Crystal & Space group & Functional & Result \\
\hline
Zr$_3$C$_2$Sn & P6$_3$/mmc, #194 & DFT-PBEsol & average DOS within approximately ±0.4 eV of the Fermi level 0.266 states/eV per atom \\
FeMnAl2 & P4/mmm & DFT-PBEsol & average DOS within approximately ±0.4 eV of the Fermi level 0.896 states/eV per atom; spin polarisation near the Fermi level -44.45 %; maximum site-projected spin moment 2.174 μB \\
Ag2Te2Se & P-1 & hybrid DFT (HSE06) & average DOS within approximately ±0.4 eV of the Fermi level 0.438 states/eV per atom \\
Heusler YAg$_2$In & - & MVS & average DOS within approximately ±0.4 eV of the Fermi level 0.342 states/eV per atom \\